Calculated properties

HSE run on ReFeRhGe (F-43m) (remark: doubtful) finished: lowest optical-branch frequency at the BZ center (negative for an imaginary mode) = 125.5 cm^-1
GGA-PBEsol run on Cr2CdC (R3m) finished: lowest optical-branch frequency at the BZ center (negative for an imaginary mode) = 87.03 cm^-1
HISS run on Ag2CuIn2 (I4/mmm) finished: lowest optical-branch frequency at the BZ center (negative for an imaginary mode) = 34.00 cm^-1
GGA-PBEsol run on Lu (P63/mmc), -0.75% uniaxial strain along [11-20] finished: lowest optical-branch frequency at the BZ center (negative for an imaginary mode) = 71.99 cm^-1